DFT results

ordered RbAgSi0.5Ge0.5O3 [C2, No. 5], constrained to the K2Ag2SiGeO6 lattice | PBE+D3(BJ) | computed lowest direct bandgap 1.581 eV
SnGe2Si5 [P3m1] | DFT-PBEsol | mean density of states in a window of roughly ±0.2 eV centred on EF 0.127 states/eV per atom
SnGeO4 [Pnc2], +1.5% biaxial strain in the (001) plane | DFT (r2SCAN) | ΔE vs. the undeformed cell 5.521 meV/atom | mean in-plane stress σ∥ (positive = tensile) 5.931 GPa
Pt3IrSi4 [Cm, No. 8] | DFT (r2SCAN) | minimum first-shell coordination distance d_min of Pt 2.410 Å | maximum distance from Pt to its first-shell neighbors 2.958 Å
Ga5P3As2 [Cm] | PET-OMat-S (machine-learned potential) | average volume per atom 22 Å³ per atom
ordered Ta0.25Nb0.75Se2 [P2/m, No. 10] | GFN1-xTB (tight binding) (remark: without LO-TO splitting) | highest Γ-point phonon frequency 283 cm-1
TiSn3S3Se5 [P3m1, No. 156], under biaxial strain of +1% in the (0001) plane | PBE+D3(BJ) | average volume per atom 24 Å³ per atom
In7P4As2Sb [Cm, No. 8] | DFT-PBEsol | average volume per atom 27 Å³ per atom